* tungsten diselenide, freestanding sheet, two layers, parallel, Se over W: LDA (VWN) calculated band gap 1.2 eV
* ordered In0.5Al0.5N (P3m1, No. 156): GW (G0W0 from PBE) calculated band gap 2.0 eV; vs measured: In0.5Al0.5N (alloy, wurtzite, P63mc): optical gap 2.56 eV (film, sputtered on sapphire, degenerate n-type 10^20-10^21 cm-3, Burstein-Moss shifted)
* rhombohedral tungsten disulfide: SCAN calculated band gap 1.0 eV; vs measured: optical gap 2.07 eV (3R)
* In2Al2SbAsP2 (Pmm2, No. 25), 3 + 3 superlattice: LDA calculated band gap 0.3 eV
* TaWSe2S2 (P3m1), 4 + 4 superlattice: LDA calculated band gap 0.0 eV
* Al4SbAs3 (P3m1): B3PW91 calculated band gap 1.7 eV
* TiCo2Al (P4/mmm, No. 123): PW91 calculated band gap 0.0 eV
* BiRuO3 (R3c, No. 161): PBEsol calculated band gap 0.0 eV
* WSeTe, freestanding sheet, two layers, turned 180°, Te over a hollow: HSE06@PBE calculated band gap 1.4 eV
* Zr3CN (R3m): r²SCAN calculated band gap 0.0 eV
* molybdenum diselenide, freestanding sheet, two layers, turned 180°, Se over a hollow: HSE06@PBE calculated band gap 1.7 eV
* Cs2HgPbF6 (P4/mmm, No. 123), 1 + 1 superlattice: GW (G0W0 from PBE) calculated band gap 2.9 eV